DFT results

Co3Cr4(PO4)6 in P-1
functional: r2SCAN+U
specific heat at constant volume at 298 K: 0.622 J/(g K)

ZnNi9O10 in P-1
functional: r2SCAN+U
specific heat at constant volume at 298 K: 0.537 J/(g K)

ZnNiPt2O6 in Cmmm
functional: r2SCAN+U
specific heat at constant volume at 298 K: 0.293 J/(g K)

ZnMn(CO3)2 in R-3
functional: r2SCAN+U
specific heat at constant volume at 298 K: 0.651 J/(g K)

TlCuPO4 in C2/c
functional: DFT-r2SCAN
specific heat at constant volume at 298 K: 0.343 J/(g K)

Ba9Ge4O in I4/m
functional: DFT-r2SCAN
specific heat at constant volume at 298 K: 0.222 J/(g K)

MgCr2F12 in P-1
functional: r2SCAN+U+rVV10
specific heat at constant volume at 298 K: 0.819 J/(g K)

HfVO4 in C2/m
functional: r2SCAN+U
specific heat at constant volume at 298 K: 0.380 J/(g K)